{"formula": "TaMoS2Se2", "sg": "P-6m2", "xc": "PBE+D3(BJ)", "formation energy from the elements [eV per atom]": -0.94}
{"formula": "In6GaSbAs6", "sg": "No. 160", "xc": "GGA-PBEsol", "formation energy from the elements [eV per atom]": -0.19}